Computed values

Within PBEsol (partly with r2SCAN force constants) + T-matrix and Boltzmann transport, O<sub>Ge</sub> in zinc-blende Ge<sub>0.5</sub>Si<sub>0.5</sub> (ordered approximant, uncharged defects at 1 x 10^20/cm3, oxygen relaxed out of the substitutional site, much like a close vacancy–interstitial pair) (remark: the same calculation in r2SCAN missed its lab check; from a small supercell, whose images affect the defect strongly; the real, disordered material conducts heat much less well; sensitive to a small gap between the defect's levels) is found to have an avg. phonon-defect relaxation rate 1/τ<sub>def</sub> (f = 0.5 THz) of 0.084 ns⁻¹, an avg. phonon-defect relaxation rate 1/τ<sub>def</sub> (f = 1 THz) of 1.5 ns⁻¹, an avg. phonon-defect relaxation rate 1/τ<sub>def</sub> (f = 1.5 THz) of 12 ns⁻¹, an avg. phonon-defect relaxation rate 1/τ<sub>def</sub> (f = 2 THz) of 89 ns⁻¹, an avg. phonon-defect relaxation rate 1/τ<sub>def</sub> (f = 3 THz) of 110 ns⁻¹ and an avg. phonon-defect relaxation rate 1/τ<sub>def</sub> (f = 4 THz) of 120 ns⁻¹.
Ni<sub>Mg</sub> in magnesium oxide (MgO) (defect charge +2, concentration 1e20 cm⁻³, carrier-phonon scattering not included) was studied in HSE06 (partly with r2SCAN force constants) + T-matrix and Boltzmann transport (remark: the same calculation in r2SCAN missed its lab check on dopants that give free carriers; the defect's scattering is probably a little low), where its avg. phonon-defect relaxation rate 1/τ<sub>def</sub> (f = 2 THz) equals 0.23 ns⁻¹, its avg. phonon-defect relaxation rate 1/τ<sub>def</sub> (f = 3 THz) equals 1.3 ns⁻¹, its avg. phonon-defect relaxation rate 1/τ<sub>def</sub> (f = 4 THz) equals 5.9 ns⁻¹, its avg. phonon-defect relaxation rate 1/τ<sub>def</sub> (f = 6 THz) equals 84 ns⁻¹, its avg. phonon-defect relaxation rate 1/τ<sub>def</sub> (f = 8 THz) equals 100 ns⁻¹ and its avg. phonon-defect relaxation rate 1/τ<sub>def</sub> (f = 12 THz) equals 150 ns⁻¹.
Within r2SCAN + T-matrix and Boltzmann transport, Ga on Al's site in alpha-Al2O3 (space group R-3c) (charge -2, Ga relaxed off the site, no free-carrier scattering, 1e20 defects/cm³) (remark: this method missed its lab check on dopants that give free carriers; the defect's scattering is probably a little low) is found to have an avg. phonon-defect relaxation rate 1/τ<sub>def</sub> (f = 2 THz) of 1.9 ns⁻¹, an avg. phonon-defect relaxation rate 1/τ<sub>def</sub> (f = 3 THz) of 77 ns⁻¹, an avg. phonon-defect relaxation rate 1/τ<sub>def</sub> (f = 4 THz) of 100 ns⁻¹, an avg. phonon-defect relaxation rate 1/τ<sub>def</sub> (f = 6 THz) of 170 ns⁻¹, an avg. phonon-defect relaxation rate 1/τ<sub>def</sub> (f = 8 THz) of 210 ns⁻¹ and an avg. phonon-defect relaxation rate 1/τ<sub>def</sub> (f = 12 THz) of 240 ns⁻¹.
Within HSE06 (partly with r2SCAN force constants) + T-matrix and Boltzmann transport, C<sub>i</sub> in Ge (q = +1, S = 1/2, n<sub>def</sub> = 1 × 10²⁰ cm⁻³, no scattering by free electrons or holes) (remark: the same calculation in r2SCAN missed its lab check on dopants that give free carriers; leaves out scattering by the defect's spin or reorientation; rough, as its electronic state depends on the k-points) is found to have an avg. phonon-defect relaxation rate 1/τ<sub>def</sub> (f = 0.5 THz) of 0.099 ns⁻¹, an avg. phonon-defect relaxation rate 1/τ<sub>def</sub> (f = 1 THz) of 2.3 ns⁻¹, an avg. phonon-defect relaxation rate 1/τ<sub>def</sub> (f = 1.5 THz) of 37 ns⁻¹, an avg. phonon-defect relaxation rate 1/τ<sub>def</sub> (f = 2 THz) of 82 ns⁻¹, an avg. phonon-defect relaxation rate 1/τ<sub>def</sub> (f = 3 THz) of 44 ns⁻¹ and an avg. phonon-defect relaxation rate 1/τ<sub>def</sub> (f = 4 THz) of 39 ns⁻¹.
Sc<sub>Ga</sub> in gallium arsenide (GaAs) (with 1 × 10²⁰ cm⁻³ of charge-neutral defects) was studied in PBEsol (partly with r2SCAN force constants) + T-matrix and Boltzmann transport (remark: the same calculation in r2SCAN missed its lab check; from a small supercell, whose images affect the defect strongly), where its avg. phonon-defect relaxation rate 1/τ<sub>def</sub> (f = 0.5 THz) equals 0.13 ns⁻¹, its avg. phonon-defect relaxation rate 1/τ<sub>def</sub> (f = 1 THz) equals 3.4 ns⁻¹, its avg. phonon-defect relaxation rate 1/τ<sub>def</sub> (f = 1.5 THz) equals 55 ns⁻¹, its avg. phonon-defect relaxation rate 1/τ<sub>def</sub> (f = 2 THz) equals 83 ns⁻¹, its avg. phonon-defect relaxation rate 1/τ<sub>def</sub> (f = 3 THz) equals 37 ns⁻¹ and its avg. phonon-defect relaxation rate 1/τ<sub>def</sub> (f = 4 THz) equals 3.8 ns⁻¹.
Within PBEsol (partly with r2SCAN force constants) + T-matrix and Boltzmann transport, In-site Er in GaInZnO4 (space group No. 160) (ordered model, neutral, 1e20 defects/cm³) (remark: the same calculation in r2SCAN missed its lab check; the real, disordered material conducts heat much less well) is found to have an avg. phonon-defect relaxation rate 1/τ<sub>def</sub> (f = 0.5 THz) of 0.0052 ns⁻¹, an avg. phonon-defect relaxation rate 1/τ<sub>def</sub> (f = 1 THz) of 0.090 ns⁻¹, an avg. phonon-defect relaxation rate 1/τ<sub>def</sub> (f = 1.5 THz) of 0.79 ns⁻¹, an avg. phonon-defect relaxation rate 1/τ<sub>def</sub> (f = 2 THz) of 44 ns⁻¹, an avg. phonon-defect relaxation rate 1/τ<sub>def</sub> (f = 3 THz) of 24 ns⁻¹ and an avg. phonon-defect relaxation rate 1/τ<sub>def</sub> (f = 4 THz) of 30 ns⁻¹.
F<sub>i</sub> in 4H-SiC (4H host, 1×10²⁰ defects per cm³ in charge state -1, scattering by free electrons and holes omitted) was studied in r2SCAN + T-matrix and Boltzmann transport (remark: this method missed its lab check on dopants that give free carriers; the defect's scattering is probably a little low), where its avg. phonon-defect relaxation rate 1/τ<sub>def</sub> (f = 2 THz) equals 0.13 ns⁻¹, its avg. phonon-defect relaxation rate 1/τ<sub>def</sub> (f = 3 THz) equals 0.64 ns⁻¹, its avg. phonon-defect relaxation rate 1/τ<sub>def</sub> (f = 4 THz) equals 2.0 ns⁻¹, its avg. phonon-defect relaxation rate 1/τ<sub>def</sub> (f = 6 THz) equals 12 ns⁻¹, its avg. phonon-defect relaxation rate 1/τ<sub>def</sub> (f = 8 THz) equals 46 ns⁻¹ and its avg. phonon-defect relaxation rate 1/τ<sub>def</sub> (f = 12 THz) equals 64 ns⁻¹.
N<sub>O</sub> in zinc oxide (ZnO) (defect charge -1, concentration 1e20 cm⁻³, carrier-phonon scattering not included) was studied in HSE06 (partly with r2SCAN force constants) + T-matrix and Boltzmann transport (remark: the same calculation in r2SCAN missed its lab check on dopants that give free carriers; the defect's scattering is probably a little low), where its avg. phonon-defect relaxation rate 1/τ<sub>def</sub> (f = 1.5 THz) equals 0.23 ns⁻¹, its avg. phonon-defect relaxation rate 1/τ<sub>def</sub> (f = 2 THz) equals 0.65 ns⁻¹, its avg. phonon-defect relaxation rate 1/τ<sub>def</sub> (f = 3 THz) equals 9.7 ns⁻¹ and its avg. phonon-defect relaxation rate 1/τ<sub>def</sub> (f = 4 THz) equals 8.8 ns⁻¹.
Within HSE06 (partly with r2SCAN force constants) + T-matrix and Boltzmann transport, interstitial Cl in C (space group Fd-3m) (charge -1, no free-carrier scattering, 1e20 defects/cm³) (remark: the same calculation in r2SCAN missed its lab check on dopants that give free carriers; from a small supercell, whose images affect the defect strongly) is found to have an avg. phonon-defect relaxation rate 1/τ<sub>def</sub> (f = 4 THz) of 0.62 ns⁻¹, an avg. phonon-defect relaxation rate 1/τ<sub>def</sub> (f = 6 THz) of 6.2 ns⁻¹, an avg. phonon-defect relaxation rate 1/τ<sub>def</sub> (f = 8 THz) of 200 ns⁻¹, an avg. phonon-defect relaxation rate 1/τ<sub>def</sub> (f = 12 THz) of 130 ns⁻¹, an avg. phonon-defect relaxation rate 1/τ<sub>def</sub> (f = 16 THz) of 160 ns⁻¹ and an avg. phonon-defect relaxation rate 1/τ<sub>def</sub> (f = 24 THz) of 130 ns⁻¹.
Within HSE06 (partly with r2SCAN force constants) + T-matrix and Boltzmann transport, F<sub>O</sub> in monoclinic Ga<sub>2</sub>O<sub>3</sub> (1 × 10²⁰ defects per cm³ in charge state +1, on the three-coordinate oxygen site next to two octahedrally coordinated gallium atoms, excluding scattering by free carriers) (remark: the same calculation in r2SCAN missed its lab check on dopants that give free carriers; the defect's scattering is probably a little low; the longest shear waves are probably too slow) is found to have an avg. phonon-defect relaxation rate 1/τ<sub>def</sub> (f = 1 THz) of 0.088 ns⁻¹.
Within r2SCAN + T-matrix and Boltzmann transport, Fe on Al's site in zinc-blende AlAs (space group F-43m) (neutral, 5 unpaired electrons, 1e20 defects/cm³) (remark: this method missed its lab check; leaves out scattering by the defect's spin or reorientation) is found to have an avg. phonon-defect relaxation rate 1/τ<sub>def</sub> (f = 0.5 THz) of 0.011 ns⁻¹, an avg. phonon-defect relaxation rate 1/τ<sub>def</sub> (f = 1 THz) of 0.19 ns⁻¹, an avg. phonon-defect relaxation rate 1/τ<sub>def</sub> (f = 1.5 THz) of 1.2 ns⁻¹, an avg. phonon-defect relaxation rate 1/τ<sub>def</sub> (f = 2 THz) of 6.1 ns⁻¹, an avg. phonon-defect relaxation rate 1/τ<sub>def</sub> (f = 3 THz) of 38 ns⁻¹ and an avg. phonon-defect relaxation rate 1/τ<sub>def</sub> (f = 4 THz) of 37 ns⁻¹.
Within PBEsol (partly with r2SCAN force constants) + T-matrix and Boltzmann transport, Co on Al's site in zinc-blende AlP (space group F-43m) (charge -1, 3 unpaired electrons, no free-carrier scattering, 1e20 defects/cm³) (remark: the same calculation in r2SCAN missed its lab check on dopants that give free carriers; the defect's scattering is probably a little low; leaves out scattering by the defect's spin or reorientation) is found to have an avg. phonon-defect relaxation rate 1/τ<sub>def</sub> (f = 1 THz) of 0.079 ns⁻¹, an avg. phonon-defect relaxation rate 1/τ<sub>def</sub> (f = 1.5 THz) of 0.49 ns⁻¹, an avg. phonon-defect relaxation rate 1/τ<sub>def</sub> (f = 2 THz) of 2.0 ns⁻¹, an avg. phonon-defect relaxation rate 1/τ<sub>def</sub> (f = 3 THz) of 22 ns⁻¹, an avg. phonon-defect relaxation rate 1/τ<sub>def</sub> (f = 4 THz) of 42 ns⁻¹ and an avg. phonon-defect relaxation rate 1/τ<sub>def</sub> (f = 6 THz) of 43 ns⁻¹.
Within HSE06 (partly with r2SCAN force constants) + T-matrix and Boltzmann transport, In<sub>Ge</sub> in rutile GeO<sub>2</sub> (space group P4<sub>2</sub>/mnm, no. 136) (defect charge -1, concentration 1e20 cm⁻³, carrier-phonon scattering not included) (remark: the same calculation in r2SCAN missed its lab check on dopants that give free carriers; the defect's scattering is probably a little low) is found to have an avg. phonon-defect relaxation rate 1/τ<sub>def</sub> (f = 1.5 THz) of 0.34 ns⁻¹, an avg. phonon-defect relaxation rate 1/τ<sub>def</sub> (f = 2 THz) of 1.3 ns⁻¹, an avg. phonon-defect relaxation rate 1/τ<sub>def</sub> (f = 3 THz) of 41 ns⁻¹, an avg. phonon-defect relaxation rate 1/τ<sub>def</sub> (f = 4 THz) of 86 ns⁻¹, an avg. phonon-defect relaxation rate 1/τ<sub>def</sub> (f = 6 THz) of 70 ns⁻¹ and an avg. phonon-defect relaxation rate 1/τ<sub>def</sub> (f = 8 THz) of 87 ns⁻¹.
Within PBEsol (partly with r2SCAN force constants) + T-matrix and Boltzmann transport, Ta<sub>Si</sub> in Si (q = -1, S = 2/2, without phonon–carrier scattering, n<sub>def</sub> = 1×10²⁰ cm⁻³) (remark: the same calculation in r2SCAN missed its lab check on dopants that give free carriers; leaves out scattering by the defect's spin or reorientation; from a small supercell, whose images affect the defect strongly) is found to have an avg. phonon-defect relaxation rate 1/τ<sub>def</sub> (f = 1 THz) of 2.4 ns⁻¹, an avg. phonon-defect relaxation rate 1/τ<sub>def</sub> (f = 1.5 THz) of 120 ns⁻¹, an avg. phonon-defect relaxation rate 1/τ<sub>def</sub> (f = 2 THz) of 140 ns⁻¹, an avg. phonon-defect relaxation rate 1/τ<sub>def</sub> (f = 3 THz) of 200 ns⁻¹, an avg. phonon-defect relaxation rate 1/τ<sub>def</sub> (f = 4 THz) of 150 ns⁻¹ and an avg. phonon-defect relaxation rate 1/τ<sub>def</sub> (f = 6 THz) of 120 ns⁻¹.
Sn<sub>Ga</sub> in gallium phosphide (GaP) (defect charge +1, concentration 1e20 cm⁻³, carrier-phonon scattering not included) was studied in PBEsol (partly with r2SCAN force constants) + T-matrix and Boltzmann transport (remark: the same calculation in r2SCAN missed its lab check on dopants that give free carriers; the defect's scattering is probably a little low), where its avg. phonon-defect relaxation rate 1/τ<sub>def</sub> (f = 0.5 THz) equals 0.0063 ns⁻¹, its avg. phonon-defect relaxation rate 1/τ<sub>def</sub> (f = 1 THz) equals 0.13 ns⁻¹, its avg. phonon-defect relaxation rate 1/τ<sub>def</sub> (f = 1.5 THz) equals 1.1 ns⁻¹, its avg. phonon-defect relaxation rate 1/τ<sub>def</sub> (f = 2 THz) equals 11 ns⁻¹ and its avg. phonon-defect relaxation rate 1/τ<sub>def</sub> (f = 3 THz) equals 30 ns⁻¹.
O<sub>As</sub> in cubic BAs (1 × 10²⁰ defects per cm³ in the -1 charge state, 2 unpaired spins each, oxygen displaced from the lattice site on relaxation, excluding scattering by free carriers) was studied in HSE06 (partly with r2SCAN force constants) + T-matrix and Boltzmann transport (remark: the same calculation in r2SCAN missed its lab check on dopants that give free carriers; leaves out scattering by the defect's spin or reorientation; from a small supercell, whose images affect the defect strongly), where its avg. phonon-defect relaxation rate 1/τ<sub>def</sub> (f = 1.5 THz) equals 0.85 ns⁻¹, its avg. phonon-defect relaxation rate 1/τ<sub>def</sub> (f = 2 THz) equals 2.8 ns⁻¹, its avg. phonon-defect relaxation rate 1/τ<sub>def</sub> (f = 3 THz) equals 18 ns⁻¹, its avg. phonon-defect relaxation rate 1/τ<sub>def</sub> (f = 4 THz) equals 77 ns⁻¹, its avg. phonon-defect relaxation rate 1/τ<sub>def</sub> (f = 6 THz) equals 83 ns⁻¹ and its avg. phonon-defect relaxation rate 1/τ<sub>def</sub> (f = 8 THz) equals 88 ns⁻¹.
Within r2SCAN + T-matrix and Boltzmann transport, Mg<sub>In</sub> in indium arsenide (InAs) (defect charge -1, concentration 1e20 cm⁻³, carrier-phonon scattering not included) (remark: this method missed its lab check on dopants that give free carriers; the defect's scattering is probably a little low; the change in the bonds probably reaches beyond the atoms calculated; the host's gap nearly or wholly closes in this functional) is found to have an avg. phonon-defect relaxation rate 1/τ<sub>def</sub> (f = 0.5 THz) of 0.064 ns⁻¹, an avg. phonon-defect relaxation rate 1/τ<sub>def</sub> (f = 1 THz) of 1.6 ns⁻¹, an avg. phonon-defect relaxation rate 1/τ<sub>def</sub> (f = 1.5 THz) of 17 ns⁻¹ and an avg. phonon-defect relaxation rate 1/τ<sub>def</sub> (f = 2 THz) of 49 ns⁻¹.
C<sub>In</sub> in indium phosphide (InP) (defect charge +1, concentration 1e20 cm⁻³, carrier-phonon scattering not included) was studied in r2SCAN + T-matrix and Boltzmann transport (remark: this method missed its lab check on dopants that give free carriers; the defect's scattering is probably a little low), where its avg. phonon-defect relaxation rate 1/τ<sub>def</sub> (f = 0.5 THz) equals 0.067 ns⁻¹, its avg. phonon-defect relaxation rate 1/τ<sub>def</sub> (f = 1 THz) equals 1.7 ns⁻¹, its avg. phonon-defect relaxation rate 1/τ<sub>def</sub> (f = 1.5 THz) equals 18 ns⁻¹, its avg. phonon-defect relaxation rate 1/τ<sub>def</sub> (f = 2 THz) equals 52 ns⁻¹ and its avg. phonon-defect relaxation rate 1/τ<sub>def</sub> (f = 3 THz) equals 100 ns⁻¹.
Si<sub>Sn</sub> in rutile SnO<sub>2</sub> (space group P4<sub>2</sub>/mnm, no. 136) (with 1 × 10²⁰ cm⁻³ of charge-neutral defects) was studied in PBEsol (partly with r2SCAN force constants) + T-matrix and Boltzmann transport (remark: the same calculation in r2SCAN missed its lab check), where its avg. phonon-defect relaxation rate 1/τ<sub>def</sub> (f = 1.5 THz) equals 1.1 ns⁻¹, its avg. phonon-defect relaxation rate 1/τ<sub>def</sub> (f = 2 THz) equals 3.6 ns⁻¹, its avg. phonon-defect relaxation rate 1/τ<sub>def</sub> (f = 3 THz) equals 25 ns⁻¹, its avg. phonon-defect relaxation rate 1/τ<sub>def</sub> (f = 4 THz) equals 49 ns⁻¹, its avg. phonon-defect relaxation rate 1/τ<sub>def</sub> (f = 6 THz) equals 79 ns⁻¹ and its avg. phonon-defect relaxation rate 1/τ<sub>def</sub> (f = 8 THz) equals 140 ns⁻¹.
Within PBEsol (partly with r2SCAN force constants) + T-matrix and Boltzmann transport, Y<sub>In</sub> in c-In<sub>2</sub>O<sub>3</sub> (In site with C2 symmetry, neutral charge state, defect concentration 1 × 10²⁰ cm⁻³) (remark: the same calculation in r2SCAN missed its lab check) is found to have an avg. phonon-defect relaxation rate 1/τ<sub>def</sub> (f = 0.5 THz) of 0.0037 ns⁻¹, an avg. phonon-defect relaxation rate 1/τ<sub>def</sub> (f = 1 THz) of 0.053 ns⁻¹, an avg. phonon-defect relaxation rate 1/τ<sub>def</sub> (f = 1.5 THz) of 0.25 ns⁻¹, an avg. phonon-defect relaxation rate 1/τ<sub>def</sub> (f = 2 THz) of 0.81 ns⁻¹, an avg. phonon-defect relaxation rate 1/τ<sub>def</sub> (f = 3 THz) of 3.7 ns⁻¹ and an avg. phonon-defect relaxation rate 1/τ<sub>def</sub> (f = 4 THz) of 4.4 ns⁻¹.
Within HSE06 (partly with r2SCAN force constants) + T-matrix and Boltzmann transport, Ge<sub>In</sub> in indium nitride (InN) (defect charge +1, concentration 1e20 cm⁻³, carrier-phonon scattering not included) (remark: the same calculation in r2SCAN missed its lab check on dopants that give free carriers; the defect's scattering is probably a little low) is found to have an avg. phonon-defect relaxation rate 1/τ<sub>def</sub> (f = 0.5 THz) of 0.0094 ns⁻¹, an avg. phonon-defect relaxation rate 1/τ<sub>def</sub> (f = 1 THz) of 0.15 ns⁻¹, an avg. phonon-defect relaxation rate 1/τ<sub>def</sub> (f = 1.5 THz) of 0.80 ns⁻¹, an avg. phonon-defect relaxation rate 1/τ<sub>def</sub> (f = 2 THz) of 2.7 ns⁻¹, an avg. phonon-defect relaxation rate 1/τ<sub>def</sub> (f = 3 THz) of 25 ns⁻¹ and an avg. phonon-defect relaxation rate 1/τ<sub>def</sub> (f = 4 THz) of 50 ns⁻¹.
Cr<sub>Si</sub> in beta-Si<sub>3</sub>N<sub>4</sub> (neutral charge state, spin moment 2 μ<sub>B</sub>, defect density 1×10²⁰ cm⁻³) was studied in PBEsol (partly with r2SCAN force constants) + T-matrix and Boltzmann transport (remark: the same calculation in r2SCAN missed its lab check; leaves out scattering by the defect's spin or reorientation; this method makes the pure crystal's conductivity far too high), where its avg. phonon-defect relaxation rate 1/τ<sub>def</sub> (f = 2 THz) equals 0.74 ns⁻¹, its avg. phonon-defect relaxation rate 1/τ<sub>def</sub> (f = 3 THz) equals 8.2 ns⁻¹, its avg. phonon-defect relaxation rate 1/τ<sub>def</sub> (f = 4 THz) equals 24 ns⁻¹, its avg. phonon-defect relaxation rate 1/τ<sub>def</sub> (f = 6 THz) equals 150 ns⁻¹, its avg. phonon-defect relaxation rate 1/τ<sub>def</sub> (f = 8 THz) equals 110 ns⁻¹ and its avg. phonon-defect relaxation rate 1/τ<sub>def</sub> (f = 12 THz) equals 87 ns⁻¹.
H<sub>i</sub> in aluminum nitride (AlN) (defect charge +1, concentration 1e20 cm⁻³, carrier-phonon scattering not included) was studied in HSE06 (partly with r2SCAN force constants) + T-matrix and Boltzmann transport (remark: the same calculation in r2SCAN missed its lab check on dopants that give free carriers; the defect's scattering is probably a little low; rough, as an atom is too loosely held to be harmonic), where its avg. phonon-defect relaxation rate 1/τ<sub>def</sub> (f = 2 THz) equals 10 ns⁻¹, its avg. phonon-defect relaxation rate 1/τ<sub>def</sub> (f = 3 THz) equals 310 ns⁻¹, its avg. phonon-defect relaxation rate 1/τ<sub>def</sub> (f = 4 THz) equals 230 ns⁻¹, its avg. phonon-defect relaxation rate 1/τ<sub>def</sub> (f = 6 THz) equals 65 ns⁻¹, its avg. phonon-defect relaxation rate 1/τ<sub>def</sub> (f = 8 THz) equals 100 ns⁻¹ and its avg. phonon-defect relaxation rate 1/τ<sub>def</sub> (f = 12 THz) equals 150 ns⁻¹.
Within r2SCAN + T-matrix and Boltzmann transport, Be on B's site in BN (space group F-43m) (charge -1, no free-carrier scattering, 1e20 defects/cm³) (remark: this method missed its lab check on dopants that give free carriers; the defect's scattering is probably a little low) is found to have an avg. phonon-defect relaxation rate 1/τ<sub>def</sub> (f = 3 THz) of 0.013 ns⁻¹, an avg. phonon-defect relaxation rate 1/τ<sub>def</sub> (f = 4 THz) of 0.043 ns⁻¹, an avg. phonon-defect relaxation rate 1/τ<sub>def</sub> (f = 6 THz) of 0.23 ns⁻¹, an avg. phonon-defect relaxation rate 1/τ<sub>def</sub> (f = 8 THz) of 0.80 ns⁻¹, an avg. phonon-defect relaxation rate 1/τ<sub>def</sub> (f = 12 THz) of 5.7 ns⁻¹ and an avg. phonon-defect relaxation rate 1/τ<sub>def</sub> (f = 16 THz) of 27 ns⁻¹.